Calculated properties

DFT-r2SCAN run on (010)-oriented TiNb2Mo3 surface (space group Amm2, #38), 6.8 Å thick layer finished: surface energy = 2.62 J/m2
MACE-MPA-0+D3(BJ) (machine-learned potential) run on (010)-oriented CuBiS2 surface (space group Fdd2, #43), 9.7 Å thick layer (remark: doubtful: the cells may differ in a second way, such as a distortion that only some of them made, so their differences needn't come from the stated change) finished: surface energy = 0.42 J/m2
vdW-DF-cx run on MgLa2Al (space group P4/mmm), (110) surface, 10.7 Å film (remark: doubtful: it includes the strain energy of another functional's geometry) finished: surface energy = 1.02 J/m2
PBEsol+D3 run on (100)-oriented Al3B2As5 surface (space group Imm2, #44), 3.7 Å thick layer (remark: doubtful: it includes the strain energy of another functional's geometry) finished: surface energy = 0.86 J/m2